DFT results

compound	case	theory	remark	result
gaseous MoF5(NHMe)	name: pentafluoro(methylamido)molybdenum	PBE0-D3(BJ)//ωB97X-D3(BJ)	not checked against measurements	VIE 10.76 eV; vertical first electron affinity 2.71 eV; adiabatic electron affinity 3.37 eV; anion vertical detachment energy 3.79 eV
gaseous HfBr(NMe2)2	name: bromobis(dimethylamido)hafnium	r2SCAN-D4//ωB97X-D3(BJ)	not checked against measurements	VIE 6.20 eV; IP_ad 5.97 eV; vertical first electron affinity 0.27 eV; adiabatic electron affinity 0.33 eV; anion vertical detachment energy 0.49 eV
gaseous Mo(PF3)	name: (trifluorophosphine)molybdenum	r2SCAN-D4//ωB97X-D3(BJ)	not checked against measurements; a ground state's spin is unsure	VIE 6.88 eV; IP_ad 6.33 eV; vertical first electron affinity 0.78 eV; adiabatic electron affinity 0.87 eV; anion vertical detachment energy 0.94 eV
gaseous SiN	name: silicon mononitride	PBE0-D3(BJ)//ωB97X-D3(BJ)	not checked against measurements	VIE 10.18 eV; vertical first electron affinity 2.80 eV; anion vertical detachment energy 2.78 eV
gaseous Co2(CO)8	name: dicobalt octacarbonyl	B2GP-PLYP-D3(BJ)//ωB97X-D3(BJ)	the double hybrid and the other functionals disagree; spin-contaminated	VIE 9.72 eV
gaseous V(NEtMe)3	name: tris(ethylmethylamido)vanadium	PBE0-D3(BJ)//ωB97X-D3(BJ)	not checked against measurements	VIE 6.34 eV; adiabatic ionisation potential (AIP) for forming the rearranged cation 5.66 eV; adiabatic electron affinity 0.65 eV; anion vertical detachment energy 1.14 eV
gaseous AsCl2(OtBu)	name: (tert-butoxy)dichloroarsine	PBE0-D3(BJ)//ωB97X-D3(BJ)	not checked against measurements	VIE 9.95 eV; adiabatic electron affinity 1.46 eV; anion vertical detachment energy 3.32 eV
gaseous AcOH	name: acetic acid	r2SCAN-D4//ωB97X-D3(BJ)	this method's mean absolute error is over its lab check's limit	VIE 10.53 eV
gaseous SiMe2(SiH3)	name: dimethyl(silyl)silicon	ωB97M-V//ωB97X-D3(BJ)	not checked against measurements	VIE 7.22 eV; IP_ad 6.38 eV; vertical first electron affinity 0.74 eV; adiabatic electron affinity 1.43 eV; anion vertical detachment energy 1.99 eV
gaseous MgS	name: magnesium monosulfide	CCSD(T)//ωB97X-D3(BJ)	not checked against measurements	VIE 7.84 eV; IP_ad 7.74 eV; vertical first electron affinity 1.96 eV; adiabatic electron affinity 2.02 eV; anion vertical detachment energy 2.03 eV
gaseous HfCl3(NMe2)	name: trichloro(dimethylamido)hafnium	PBE0-D3(BJ)//ωB97X-D3(BJ)	not checked against measurements	VIE 8.97 eV; IP_ad 8.41 eV; adiabatic electron affinity 0.60 eV; anion vertical detachment energy 1.65 eV
gaseous GaCpCl2	name: dichloro(cyclopentadienyl)gallium	ωB97M-V//ωB97X-D3(BJ)	not checked against measurements	VIE 9.23 eV; adiabatic ionisation potential (AIP) for forming the rearranged cation 8.48 eV; adiabatic electron affinity (rearranged anion) 1.48 eV; vertical detachment energy of the rearranged anion 2.99 eV